Relaxed structures from a DFT study of an As vacancy near the interface of pseudomorphic In0.5Al0.5As on In0.5Ga0.5As(001)

They can include metastable forms and reference structures, such as a clean host or a free molecule. Learned potentials proposed many of the starting structures, and made any amorphous part.

A periodic cell (Al24As95Ga24In48, net moment 1 μB), relaxed in r2SCAN:
191
Lattice="11.8138 0 0 0 11.8138 0 0 0 35.1779" pbc="T T T"
As 4.315 1.427 0.707
As 10.224 1.428 0.728
As 1.613 4.396 0.721
As 7.513 4.401 0.717
As 4.322 7.316 0.731
As 10.22 7.341 0.707
As 1.609 10.308 0.713
As 7.517 10.31 0.715
Ga 2.96 2.893 2.18
Ga 8.858 2.911 2.185
In 5.907 5.831 2.222
In 11.811 5.862 2.179
Ga 2.963 8.815 2.17
Ga 8.866 8.816 2.175
In 0.017 11.771 2.203
In 5.918 11.781 2.188
As 10.225 4.379 3.646
As 1.605 7.335 3.637
As 7.504 7.345 3.646
As 4.321 10.291 3.638
As 1.616 1.431 3.676
As 7.502 1.44 3.666
As 4.346 4.292 3.687
As 10.216 10.295 3.651
In 11.811 2.905 5.127
Ga 2.948 5.797 5.054
Ga 8.857 5.855 5.099
In 11.803 8.801 5.098
In 5.947 8.865 5.11
Ga 3.014 11.779 5.129
Ga 8.85 11.773 5.131
In 5.897 2.796 5.247
As 4.359 7.272 6.49
As 10.219 1.434 6.59
As 1.616 4.369 6.578
As 7.491 4.397 6.581
As 10.225 7.323 6.564
As 1.576 10.339 6.576
As 7.482 10.338 6.619
As 4.365 1.252 6.772
Ga 2.668 8.499 7.694
Ga 8.828 2.905 8.044
In 11.792 5.826 8.031
Ga 8.85 8.816 8.001
Ga 2.967 2.88 8.052
In 5.936 5.877 8.091
In 11.8 11.808 8.114
In 5.804 11.414 8.431
As 7.44 1.438 9.492
As 1.615 1.459 9.543
As 4.306 4.407 9.501
As 10.171 4.417 9.511
As 1.548 7.372 9.508
As 7.435 7.472 9.516
As 10.166 10.332 9.501
In 5.756 9.324 10.582
Ga 3.007 5.951 10.949
Ga 8.823 5.969 10.949
Ga 8.84 0.054 10.981
In 0.016 2.989 10.977
In 5.918 2.959 10.988
In 11.796 8.932 10.976
Ga 3.078 11.8 10.986
As 4.364 7.611 12.22
As 10.219 1.526 12.43
As 1.605 4.508 12.412
As 7.489 4.492 12.416
As 10.21 7.417 12.41
As 1.588 10.399 12.424
As 7.437 10.383 12.374
As 4.304 1.549 12.482
In 5.888 6.071 13.774
Ga 2.957 8.907 13.83
Ga 8.82 8.909 13.838
In 5.914 0.058 13.904
In 11.807 0.056 13.905
Ga 8.854 3.013 13.881
Ga 2.959 3.052 13.905
In 11.811 5.961 13.894
As 1.598 1.547 15.347
As 10.221 4.471 15.35
As 4.331 4.564 15.306
As 7.487 7.448 15.331
As 1.607 7.451 15.328
As 4.305 10.372 15.334
As 10.187 10.377 15.326
As 7.502 1.545 15.356
Ga 2.955 0.048 16.791
Ga 8.853 0.049 16.805
In 5.897 3.046 16.788
In 11.812 2.999 16.832
Ga 2.955 5.978 16.801
Ga 8.851 5.957 16.79
In 5.897 8.914 16.819
In 11.805 8.917 16.795
As 4.314 1.532 18.253
As 10.216 1.507 18.285
As 1.605 4.492 18.273
As 7.503 4.49 18.277
As 4.31 7.428 18.29
As 10.217 7.422 18.264
As 1.592 10.393 18.269
As 7.5 10.391 18.281
In 5.9 0.055 19.745
Al 2.953 2.995 19.724
Al 8.856 2.994 19.73
In 11.81 5.95 19.749
Al 2.946 8.908 19.731
Al 8.859 8.899 19.727
In -0.001 0.037 19.76
In 5.904 5.949 19.761
As 1.608 1.524 21.209
As 7.51 1.523 21.212
As 4.306 4.449 21.212
As 10.214 4.453 21.207
As 1.602 7.43 21.21
As 7.514 7.43 21.212
As 4.304 10.369 21.205
As 10.213 10.355 21.212
Al 2.952 0.03 22.667
Al 8.858 0.026 22.666
In -0.001 2.981 22.689
In 5.904 2.98 22.694
Al 2.951 5.934 22.665
Al 8.86 5.934 22.667
In 5.904 8.893 22.686
In 11.811 8.886 22.694
As 10.215 1.485 24.146
As 1.607 4.461 24.148
As 7.514 4.461 24.148
As 4.308 7.394 24.144
As 10.214 7.39 24.15
As 1.607 10.369 24.147
As 7.513 10.368 24.148
As 4.307 1.485 24.15
In 0 0.013 25.628
In 5.907 0.012 25.629
Al 2.953 2.966 25.605
Al 8.861 2.966 25.603
In 0 5.919 25.629
In 5.906 5.921 25.627
Al 2.954 8.873 25.602
Al 8.86 8.873 25.604
As 1.609 1.493 27.086
As 7.515 1.493 27.085
As 4.31 4.424 27.085
As 10.216 4.423 27.085
As 1.609 7.4 27.084
As 7.515 7.4 27.085
As 4.309 10.33 27.085
As 10.216 10.33 27.085
Al 2.955 5.904 28.54
Al 8.862 5.904 28.541
Al 2.956 11.811 28.542
Al 8.862 11.812 28.541
In 0.001 2.952 28.565
In 5.908 2.95 28.567
In 0.002 8.858 28.565
In 5.908 8.859 28.565
As 4.311 1.453 30.025
As 10.216 1.457 30.021
As 1.61 4.431 30.022
As 7.517 4.431 30.022
As 4.309 7.363 30.02
As 10.218 7.362 30.023
As 1.611 10.337 30.023
As 7.517 10.338 30.022
Al 2.956 2.936 31.479
Al 8.864 2.936 31.48
In 0.003 5.889 31.503
In 5.908 5.891 31.499
Al 2.958 8.841 31.48
Al 8.863 8.844 31.479
In 0.003 11.798 31.498
In 5.911 11.793 31.506
As 1.609 1.462 32.959
As 7.519 1.462 32.962
As 4.311 4.397 32.957
As 10.22 4.395 32.962
As 1.613 7.367 32.962
As 7.516 7.368 32.957
As 4.315 10.294 32.964
As 10.219 10.306 32.957
In 0.003 2.919 34.443
In 5.91 2.925 34.435
Al 2.959 5.872 34.42
Al 8.861 5.875 34.415
In 0.004 8.832 34.433
In 5.911 8.818 34.449
Al 2.958 11.78 34.412
Al 8.87 11.784 34.42

A periodic cell (Al24As95Ga24In48, charge +3), relaxed in r2SCAN:
191
Lattice="11.8138 0 0 0 11.8138 0 0 0 35.1779" pbc="T T T"
As 4.31 1.446 0.661
As 10.213 1.457 0.682
As 1.597 4.408 0.678
As 7.508 4.411 0.676
As 4.31 7.349 0.675
As 10.212 7.36 0.673
As 1.595 10.317 0.667
As 7.51 10.318 0.672
Ga 2.948 2.908 2.1
Ga 8.861 2.938 2.125
In 5.911 5.878 2.124
In 11.802 5.878 2.117
Ga 2.939 8.822 2.098
Ga 8.856 8.834 2.114
In 0.007 11.796 2.114
In 5.92 11.805 2.107
As 1.592 1.455 3.612
As 7.503 1.456 3.611
As 4.317 4.364 3.582
As 10.219 4.407 3.612
As 1.589 7.352 3.596
As 7.504 7.358 3.604
As 4.311 10.311 3.561
As 10.225 10.315 3.591
Ga 2.928 5.816 4.989
In 5.887 8.847 5.004
In 11.795 8.822 5.037
Ga 2.965 11.764 4.997
Ga 8.892 11.807 5.03
In 5.908 2.924 5.069
In 11.807 2.929 5.062
Ga 8.858 5.883 5.05
As 1.589 4.404 6.543
As 7.502 4.412 6.542
As 4.341 7.28 6.453
As 10.216 7.36 6.54
As 1.585 10.345 6.536
As 7.525 10.271 6.501
As 4.256 1.429 6.564
As 10.227 1.453 6.553
Ga 2.646 8.489 7.647
In 6.207 0.262 7.76
Ga 2.957 2.977 8.025
Ga 8.891 2.969 7.996
In 5.9 5.857 8.012
In 11.804 5.881 7.997
Ga 8.895 8.85 8.002
In 11.786 11.785 8.039
As 7.526 7.351 9.439
As 1.576 1.49 9.48
As 4.31 4.422 9.495
As 10.229 4.429 9.493
As 1.578 7.384 9.51
As 10.198 10.329 9.495
As 7.536 1.532 9.555
Ga 2.953 5.881 10.948
Ga 8.901 0.016 10.97
In 5.905 3.008 10.995
In 11.8 2.985 11.004
Ga 8.887 5.898 10.977
In 11.785 8.886 10.97
In 6.2 8.613 11.248
Ga 2.652 0.373 11.333
As 1.585 4.471 12.447
As 7.503 4.47 12.449
As 4.254 7.413 12.422
As 10.223 7.393 12.439
As 10.218 1.492 12.45
As 4.351 1.566 12.533
As 1.581 10.344 12.452
As 7.525 10.43 12.482
Ga 8.857 2.98 13.924
In 5.904 5.939 13.942
In 11.805 5.933 13.95
Ga 8.885 8.874 13.94
In 5.892 0.018 14.012
In 11.793 0.04 13.973
Ga 2.931 3.043 13.98
Ga 2.961 8.907 13.972
As 1.591 1.523 15.39
As 7.506 1.524 15.391
As 10.217 4.438 15.38
As 4.316 4.479 15.407
As 1.588 7.422 15.381
As 7.501 7.423 15.377
As 4.309 10.346 15.424
As 10.222 10.346 15.398
Ga 8.86 5.925 16.847
Ga 2.941 0.037 16.871
Ga 8.857 0.029 16.861
In 5.91 2.985 16.891
In 11.804 2.982 16.892
Ga 2.947 5.952 16.871
In 0.003 8.88 16.896
In 5.918 8.871 16.903
As 4.31 1.491 18.314
As 10.216 1.482 18.318
As 1.594 4.472 18.312
As 7.505 4.473 18.316
As 4.311 7.394 18.328
As 10.213 7.385 18.309
As 1.592 10.379 18.321
As 7.506 10.377 18.317
In 5.904 0.022 19.814
In 11.807 0.02 19.822
Al 2.949 2.978 19.771
Al 8.857 2.973 19.771
In 5.905 5.923 19.822
In 11.808 5.926 19.815
Al 2.95 8.886 19.777
Al 8.861 8.877 19.77
As 1.603 1.513 21.236
As 7.509 1.512 21.237
As 4.302 4.426 21.24
As 10.209 4.427 21.238
As 1.601 7.418 21.236
As 7.511 7.419 21.238
As 4.305 10.339 21.239
As 10.209 10.332 21.24
Al 2.95 0.015 22.693
Al 8.857 0.011 22.692
In 5.904 2.964 22.732
In 11.811 2.966 22.731
Al 2.95 5.92 22.692
Al 8.858 5.919 22.692
In 5.905 8.873 22.731
In 11.811 8.871 22.732
As 4.302 1.47 24.163
As 10.209 1.469 24.161
As 1.603 4.454 24.162
As 7.51 4.454 24.161
As 4.302 7.377 24.16
As 10.209 7.376 24.162
As 1.604 10.361 24.16
As 7.51 10.361 24.162
In 5.904 0.004 25.643
In 11.811 0.004 25.642
Al 2.95 2.958 25.613
Al 8.857 2.958 25.612
In 5.904 5.911 25.642
In 11.81 5.911 25.643
Al 2.951 8.865 25.611
Al 8.857 8.865 25.613
As 1.603 1.489 27.085
As 7.51 1.49 27.084
As 4.303 4.418 27.084
As 10.209 4.418 27.084
As 1.603 7.397 27.084
As 7.51 7.396 27.084
As 4.302 10.325 27.084
As 10.21 10.325 27.084
Al 2.95 5.903 28.53
Al 8.857 5.904 28.531
Al 2.951 11.81 28.531
Al 8.858 11.811 28.53
In 5.904 2.95 28.555
In 11.81 2.95 28.554
In 5.903 8.857 28.554
In 11.811 8.857 28.554
As 4.303 1.459 30.008
As 10.209 1.461 30.007
As 1.604 4.431 30.007
As 7.511 4.432 30.008
As 4.302 7.367 30.006
As 10.209 7.368 30.008
As 1.605 10.338 30.008
As 7.511 10.339 30.006
Al 2.95 2.941 31.451
Al 8.858 2.943 31.452
In 5.904 5.897 31.463
In 11.811 5.895 31.465
Al 2.95 8.846 31.451
Al 8.857 8.85 31.451
In 5.906 11.802 31.466
In 11.811 11.803 31.463
As 1.601 1.466 32.931
As 7.511 1.467 32.932
As 4.303 4.411 32.928
As 10.21 4.411 32.931
As 1.603 7.371 32.933
As 7.509 7.373 32.931
As 4.306 10.312 32.929
As 10.209 10.32 32.929
In 5.906 2.94 34.375
In 11.809 2.935 34.379
Al 2.95 5.883 34.373
Al 8.857 5.889 34.373
In 5.905 8.839 34.381
In 11.806 8.841 34.374
Al 2.951 11.79 34.365
Al 8.862 11.799 34.374

A periodic cell (Al24As95Ga24In48, charge +2, net moment 1 μB), relaxed in r2SCAN:
191
Lattice="11.8138 0 0 0 11.8138 0 0 0 35.1779" pbc="T T T"
As 4.318 1.42 0.7
As 10.225 1.421 0.724
As 1.615 4.382 0.715
As 7.515 4.387 0.714
As 4.324 7.31 0.727
As 10.221 7.335 0.704
As 1.604 10.296 0.713
As 7.518 10.296 0.709
Ga 2.962 2.882 2.168
Ga 8.86 2.9 2.179
In 5.907 5.822 2.21
In 11.811 5.851 2.164
Ga 2.962 8.805 2.162
Ga 8.865 8.807 2.169
In 0.008 11.759 2.197
In 5.919 11.769 2.174
As 10.226 4.373 3.638
As 1.604 7.324 3.627
As 7.504 7.335 3.64
As 4.317 10.288 3.63
As 1.616 1.42 3.664
As 7.5 1.427 3.66
As 4.345 4.284 3.677
As 10.202 10.291 3.656
Ga 2.947 5.788 5.039
In 0.001 2.896 5.105
Ga 8.858 5.845 5.087
In 11.802 8.793 5.077
In 5.942 8.856 5.089
Ga 3.011 11.776 5.114
Ga 8.835 11.767 5.135
In 5.899 2.791 5.226
As 4.359 7.264 6.473
As 10.223 1.43 6.579
As 1.613 4.362 6.568
As 7.493 4.386 6.57
As 10.224 7.321 6.55
As 1.581 10.326 6.562
As 7.457 10.325 6.631
As 4.367 1.25 6.763
Ga 2.675 8.489 7.678
Ga 3.006 2.907 8.025
Ga 8.829 2.894 8.025
In 11.793 5.825 8.011
Ga 8.846 8.8 7.983
In 5.941 5.875 8.062
In 11.774 11.757 8.078
In 5.789 11.416 8.429
As 7.446 1.426 9.481
As 1.564 1.498 9.485
As 4.306 4.428 9.494
As 10.16 4.427 9.489
As 1.551 7.365 9.496
As 7.449 7.45 9.502
As 10.142 10.328 9.494
In 5.796 9.274 10.575
In 5.945 2.988 10.936
In 11.775 8.911 10.928
Ga 8.838 0.054 10.987
In 11.794 3.026 10.983
Ga 3.002 5.957 10.953
Ga 8.829 5.964 10.951
Ga 2.709 0.354 11.277
As 4.371 7.611 12.217
As 10.217 1.527 12.428
As 1.604 4.51 12.412
As 7.491 4.492 12.418
As 10.22 7.416 12.409
As 1.572 10.37 12.42
As 7.449 10.367 12.368
As 4.363 1.593 12.508
In 5.895 6.075 13.776
Ga 3 8.905 13.85
Ga 8.83 8.903 13.841
In 5.936 0.014 13.922
In 11.793 0.069 13.927
Ga 8.855 3.012 13.886
Ga 2.944 3.075 13.932
In 11.813 5.961 13.902
As 10.218 4.475 15.349
As 4.341 4.571 15.306
As 1.61 7.462 15.319
As 7.491 7.452 15.331
As 10.192 10.369 15.329
As 7.499 1.546 15.351
As 1.596 1.553 15.353
As 4.306 10.379 15.352
Ga 2.951 0.058 16.811
Ga 8.856 0.054 16.808
In 5.899 3.046 16.798
In 11.806 3.01 16.843
Ga 2.955 5.985 16.803
Ga 8.851 5.96 16.796
In 0 8.918 16.81
In 5.905 8.912 16.832
As 4.316 1.538 18.257
As 10.216 1.51 18.283
As 1.605 4.501 18.269
As 7.503 4.495 18.276
As 4.312 7.429 18.287
As 10.22 7.424 18.262
As 1.592 10.4 18.274
As 7.504 10.398 18.279
Al 2.952 3.005 19.73
Al 8.854 2.998 19.734
Al 2.948 8.911 19.737
Al 8.862 8.904 19.731
In 11.81 0.043 19.771
In 5.902 0.059 19.754
In 5.903 5.952 19.77
In 11.81 5.956 19.759
As 1.609 1.529 21.207
As 7.512 1.528 21.212
As 4.308 4.453 21.213
As 10.216 4.455 21.206
As 1.605 7.434 21.21
As 7.516 7.434 21.209
As 4.309 10.371 21.204
As 10.214 10.357 21.213
Al 2.953 0.034 22.67
Al 8.858 0.029 22.671
In 5.904 2.983 22.701
In 11.812 2.985 22.696
Al 2.951 5.938 22.671
Al 8.86 5.937 22.67
In 5.905 8.895 22.693
In 11.811 8.889 22.702
As 4.31 1.485 24.149
As 10.218 1.485 24.145
As 1.61 4.461 24.147
As 7.518 4.462 24.147
As 4.312 7.395 24.144
As 10.217 7.391 24.149
As 1.611 10.37 24.146
As 7.517 10.368 24.147
In -0.001 0.013 25.632
In 5.906 0.012 25.633
Al 2.954 2.966 25.609
Al 8.862 2.966 25.607
In -0.001 5.918 25.633
In 5.906 5.921 25.631
Al 2.955 8.873 25.606
Al 8.861 8.872 25.608
As 1.613 1.488 27.085
As 7.52 1.488 27.083
As 4.314 4.421 27.084
As 10.22 4.421 27.084
As 1.613 7.395 27.082
As 7.52 7.394 27.084
As 4.313 10.328 27.084
As 10.22 10.327 27.084
Al 2.956 5.9 28.543
Al 8.864 5.9 28.544
Al 2.958 11.806 28.545
Al 8.863 11.807 28.544
In 0.001 2.947 28.566
In 5.908 2.945 28.567
In 0.002 8.852 28.566
In 5.908 8.854 28.566
As 4.316 1.448 30.024
As 10.221 1.451 30.02
As 1.615 4.422 30.02
As 7.522 4.421 30.02
As 4.314 7.357 30.019
As 10.223 7.356 30.022
As 1.616 10.327 30.021
As 7.521 10.328 30.02
Al 2.958 2.928 31.48
Al 8.867 2.928 31.481
In 0.004 5.88 31.5
In 5.91 5.882 31.494
Al 2.959 8.832 31.481
Al 8.865 8.835 31.48
In 0.004 11.789 31.494
In 5.911 11.785 31.504
As 1.612 1.449 32.956
As 7.523 1.45 32.958
As 4.316 4.39 32.954
As 10.223 4.388 32.961
As 1.616 7.354 32.959
As 7.52 7.355 32.954
As 4.317 10.287 32.963
As 10.223 10.299 32.954
In 0.003 2.908 34.434
In 5.912 2.915 34.426
Al 2.961 5.862 34.418
Al 8.862 5.865 34.415
In 0.004 8.821 34.424
In 5.912 8.807 34.439
Al 2.957 11.768 34.412
Al 8.871 11.774 34.417

A periodic cell (Al24As95Ga24In48, charge -4, net moment 1 μB), relaxed in r2SCAN:
191
Lattice="11.8138 0 0 0 11.8138 0 0 0 35.1779" pbc="T T T"
As 4.353 1.403 0.711
As 10.259 1.416 0.725
As 1.646 4.398 0.73
As 7.55 4.402 0.717
As 4.348 7.319 0.73
As 10.255 7.325 0.712
As 1.656 10.305 0.715
As 7.552 10.315 0.728
Ga 3.004 2.885 2.198
Ga 8.9 2.908 2.201
In 5.948 5.845 2.233
In 0.046 5.872 2.221
Ga 3.005 8.816 2.214
Ga 8.916 8.816 2.203
In 0.063 11.766 2.218
In 5.951 11.769 2.239
As 1.654 1.426 3.683
As 7.552 1.441 3.679
As 4.378 4.31 3.666
As 10.265 4.373 3.656
As 1.649 7.338 3.673
As 7.538 7.355 3.654
As 4.353 10.285 3.684
As 10.304 10.264 3.659
Ga 3.023 5.814 5.109
Ga 8.898 5.864 5.12
Ga 8.932 11.749 5.122
In 5.939 2.844 5.237
In 0.043 2.899 5.159
In 0.092 8.825 5.204
In 5.951 8.812 5.187
Ga 3.009 11.764 5.2
As 10.274 1.409 6.606
As 1.653 4.366 6.597
As 7.542 4.404 6.595
As 4.355 7.259 6.56
As 10.258 7.323 6.575
As 7.581 10.307 6.574
As 4.41 1.314 6.727
As 1.71 10.261 6.683
Ga 3.016 2.884 8.092
Ga 8.897 2.922 8.061
In 0.006 5.827 8.053
In 6.022 5.939 8.125
Ga 8.844 8.759 8.073
In 0.073 11.76 8.11
Ga 3.14 8.738 8.175
In 5.972 11.528 8.294
As 7.515 1.486 9.491
As 10.216 4.407 9.52
As 4.319 4.458 9.51
As 1.534 7.343 9.482
As 10.19 10.332 9.501
As 1.683 1.404 9.589
As 7.351 7.591 9.64
In 4.635 9.846 10.095
Ga 8.788 5.999 10.864
In 0.025 2.929 10.969
In 5.894 2.948 10.96
Ga 2.955 5.988 10.978
In 11.799 8.872 10.957
Ga 8.772 11.78 11.005
Ga 3.067 11.722 11.139
As 4.356 7.695 12.137
As 7.246 10.207 12.164
As 10.167 1.505 12.42
As 1.578 4.479 12.423
As 7.463 4.505 12.387
As 10.163 7.416 12.408
As 4.298 1.56 12.525
As 1.469 10.386 12.51
In 5.836 6.119 13.685
Ga 8.72 8.966 13.735
Ga 8.812 3.015 13.843
Ga 2.925 8.868 13.793
In 5.958 11.787 13.795
In 11.713 0.058 13.937
Ga 2.943 3.056 13.908
In 11.769 5.956 13.856
As 1.569 1.535 15.349
As 7.464 1.516 15.324
As 10.185 4.463 15.339
As 4.315 4.588 15.292
As 1.565 7.43 15.33
As 7.459 7.446 15.294
As 4.28 10.372 15.297
As 10.106 10.359 15.336
In 5.868 3.033 16.733
Ga 8.811 5.958 16.75
Ga 2.938 0.03 16.758
Ga 8.806 0.044 16.792
In 11.782 2.994 16.805
Ga 2.925 5.972 16.784
In 5.865 8.906 16.763
In 11.761 8.909 16.759
As 4.286 1.53 18.243
As 10.184 1.504 18.283
As 1.577 4.475 18.276
As 7.476 4.466 18.26
As 4.284 7.43 18.283
As 10.179 7.417 18.26
As 1.567 10.37 18.256
As 7.457 10.37 18.281
In 5.868 0.049 19.719
In 11.792 0.025 19.725
Al 2.93 2.983 19.711
Al 8.829 2.987 19.716
In 5.881 5.937 19.723
In 11.781 5.946 19.721
Al 2.92 8.898 19.718
Al 8.829 8.891 19.713
As 1.588 1.501 21.204
As 7.489 1.505 21.208
As 4.285 4.444 21.205
As 10.19 4.449 21.203
As 1.582 7.411 21.208
As 7.492 7.407 21.207
As 4.278 10.364 21.204
As 10.19 10.35 21.204
Al 2.934 0.019 22.664
Al 8.844 0.017 22.657
In 5.889 2.975 22.673
In 11.798 2.974 22.665
Al 2.936 5.924 22.657
Al 8.843 5.924 22.66
In 5.887 8.885 22.663
In 11.794 8.881 22.673
As 4.296 1.477 24.147
As 10.204 1.477 24.142
As 1.595 4.444 24.145
As 7.502 4.445 24.149
As 4.296 7.386 24.14
As 10.203 7.382 24.146
As 1.593 10.352 24.149
As 7.501 10.351 24.144
In 5.903 0.006 25.62
In 11.807 0.009 25.621
Al 2.948 2.956 25.601
Al 8.857 2.956 25.599
In 5.9 5.917 25.618
In 11.809 5.913 25.62
Al 2.949 8.864 25.599
Al 8.854 8.863 25.6
As 1.608 1.48 27.086
As 7.516 1.48 27.084
As 4.307 4.414 27.08
As 10.213 4.414 27.081
As 1.609 7.386 27.084
As 7.515 7.387 27.085
As 4.306 10.321 27.081
As 10.213 10.32 27.08
Al 2.964 5.897 28.54
Al 8.871 5.899 28.542
Al 2.964 11.805 28.543
Al 8.871 11.805 28.541
In 0.009 2.95 28.566
In 5.918 2.951 28.565
In 0.011 8.858 28.565
In 5.916 8.857 28.566
As 4.325 1.447 30.02
As 10.231 1.446 30.019
As 1.623 4.425 30.023
As 7.53 4.426 30.024
As 4.324 7.351 30.017
As 10.231 7.355 30.019
As 1.623 10.332 30.025
As 7.531 10.332 30.022
Al 2.977 2.932 31.484
Al 8.885 2.931 31.483
In 0.024 5.891 31.515
In 5.929 5.891 31.517
Al 2.979 8.835 31.482
Al 8.884 8.84 31.484
In 0.023 11.798 31.516
In 5.932 11.795 31.515
As 1.637 1.461 32.965
As 7.545 1.461 32.963
As 4.333 4.386 32.961
As 10.243 4.384 32.957
As 1.637 7.366 32.964
As 7.542 7.37 32.964
As 4.342 10.283 32.955
As 10.241 10.294 32.96
Al 2.988 5.871 34.433
Al 8.895 5.871 34.423
Al 2.994 11.771 34.417
Al 8.896 11.781 34.431
In 0.034 2.924 34.467
In 5.939 2.92 34.462
In 0.036 8.831 34.462
In 5.943 8.826 34.474

A periodic cell (Al24As95Ga24In48, charge -4, net moment 1 μB), relaxed in r2SCAN:
191
Lattice="11.8138 0 0 0 11.8138 0 0 0 35.1779" pbc="T T T"
As 4.289 1.404 0.713
As 10.186 1.415 0.735
As 1.59 4.4 0.72
As 7.491 4.4 0.736
As 10.193 7.321 0.706
As 1.591 10.314 0.731
As 7.472 10.314 0.714
As 4.299 7.302 0.755
Ga 2.938 2.892 2.198
Ga 8.815 2.888 2.232
In 11.793 5.861 2.215
Ga 2.958 8.829 2.22
Ga 8.826 8.804 2.18
In 5.872 11.761 2.248
In 11.786 11.76 2.242
In 5.884 5.818 2.284
As 1.593 7.338 3.641
As 10.149 10.278 3.635
As 7.469 1.412 3.704
As 1.574 1.45 3.664
As 4.327 4.256 3.712
As 10.196 4.37 3.654
As 7.48 7.356 3.667
As 4.294 10.283 3.707
Ga 2.976 5.832 5.087
Ga 8.827 5.843 5.131
In 11.761 8.81 5.085
In 11.781 2.907 5.17
In 5.983 8.889 5.229
Ga 8.761 11.678 5.212
Ga 2.924 11.805 5.186
In 5.842 2.726 5.332
As 4.299 7.328 6.503
As 1.5 10.305 6.519
As 10.154 1.432 6.577
As 1.595 4.412 6.563
As 7.47 4.364 6.597
As 10.204 7.328 6.557
As 7.32 10.474 6.806
As 4.326 1.162 6.865
Ga 8.817 8.888 7.949
In 11.793 0.002 8.042
Ga 2.943 2.893 8.012
In 5.894 5.908 8.032
Ga 3.098 8.993 7.957
Ga 8.759 2.842 8.126
In 0.034 5.924 8.06
In 4.691 10.912 8.974
As 7.286 1.243 9.323
As 1.67 7.468 9.416
As 1.485 1.583 9.504
As 4.313 4.405 9.487
As 10.186 4.439 9.453
As 7.545 7.375 9.462
As 10.2 10.327 9.491
In 6.028 9.145 10.665
Ga 3.086 0.174 10.778
Ga 8.809 0.086 10.874
In 6.002 2.908 10.87
Ga 8.893 5.937 10.917
Ga 3.006 5.991 10.893
In 0.072 8.919 10.914
In 11.776 3.064 10.974
As 4.42 7.569 12.236
As 1.698 10.459 12.304
As 10.22 1.516 12.4
As 4.325 1.6 12.433
As 1.635 4.523 12.398
As 7.518 4.472 12.378
As 10.263 7.441 12.385
As 7.565 10.384 12.425
In 0.065 0.045 13.798
In 5.928 0.066 13.814
Ga 8.877 3.007 13.84
In 5.925 6.034 13.751
Ga 3.008 8.942 13.751
Ga 3.009 3.068 13.871
In 0.037 5.983 13.858
Ga 8.924 8.931 13.855
As 1.628 1.55 15.314
As 7.52 1.538 15.326
As 10.252 4.481 15.327
As 4.368 4.563 15.319
As 7.538 7.441 15.31
As 1.656 7.481 15.295
As 4.344 10.391 15.309
As 10.29 10.405 15.331
Ga 2.986 0.061 16.755
Ga 8.898 0.06 16.762
In 0.032 3.004 16.788
In 5.932 3.033 16.762
Ga 2.99 6 16.767
Ga 8.886 5.961 16.766
In 0.055 8.922 16.78
In 5.942 8.918 16.769
As 4.341 1.538 18.254
As 10.244 1.53 18.276
As 1.637 4.497 18.257
As 7.536 4.487 18.271
As 10.254 7.436 18.256
As 4.345 7.453 18.279
As 1.642 10.401 18.274
As 7.542 10.392 18.261
In 0.024 0.045 19.728
In 5.929 0.045 19.712
Al 2.974 3.001 19.706
Al 8.885 3.002 19.721
In 0.022 5.946 19.721
In 5.93 5.955 19.728
Al 2.986 8.919 19.729
Al 8.886 8.901 19.707
As 1.631 1.525 21.203
As 7.533 1.52 21.202
As 4.326 4.463 21.203
As 10.236 4.467 21.21
As 1.628 7.429 21.201
As 7.54 7.429 21.204
As 4.336 10.383 21.214
As 10.234 10.368 21.203
Al 2.968 0.033 22.661
Al 8.875 0.029 22.659
In 0.015 2.979 22.672
In 5.92 2.979 22.672
Al 2.968 5.938 22.66
Al 8.875 5.936 22.66
In 0.014 8.886 22.673
In 5.925 8.887 22.671
As 10.227 1.49 24.148
As 1.619 4.461 24.147
As 7.527 4.458 24.145
As 4.322 7.398 24.147
As 10.226 7.399 24.149
As 1.621 10.367 24.145
As 7.527 10.368 24.148
As 4.319 1.494 24.15
In 0.004 0.005 25.623
In 5.909 0.006 25.624
Al 2.96 2.969 25.606
Al 8.862 2.959 25.602
In 0.002 5.913 25.624
In 5.912 5.912 25.623
Al 2.956 8.867 25.601
Al 8.867 8.875 25.606
As 1.61 1.492 27.084
As 7.515 1.488 27.087
As 4.311 4.423 27.092
As 10.213 4.42 27.086
As 1.609 7.395 27.086
As 7.517 7.399 27.084
As 4.306 10.327 27.087
As 10.217 10.33 27.091
Al 2.946 5.897 28.545
Al 8.856 5.899 28.546
Al 2.949 11.807 28.547
Al 8.852 11.803 28.545
In 5.9 2.938 28.575
In 11.808 2.942 28.572
In 5.901 8.849 28.572
In 11.808 8.847 28.573
As 4.3 1.446 30.032
As 10.205 1.448 30.022
As 1.599 4.427 30.024
As 7.505 4.429 30.022
As 4.299 7.354 30.022
As 10.208 7.354 30.029
As 1.597 10.336 30.023
As 7.507 10.332 30.025
Al 2.937 2.927 31.492
Al 8.847 2.928 31.487
In 5.89 5.877 31.521
In 11.803 5.878 31.526
Al 2.94 8.835 31.485
Al 8.846 8.831 31.492
In 5.893 11.78 31.528
In 11.796 11.785 31.522
As 1.587 1.459 32.965
As 7.498 1.464 32.964
As 4.291 4.383 32.968
As 10.2 4.378 32.965
As 1.596 7.37 32.967
As 7.496 7.362 32.965
As 4.29 10.278 32.967
As 10.197 10.29 32.968
Al 2.941 5.872 34.44
Al 8.837 5.858 34.43
Al 2.932 11.769 34.427
Al 8.837 11.775 34.435
In 5.889 2.914 34.477
In 11.789 2.907 34.478
In 5.881 8.802 34.479
In 11.803 8.827 34.474
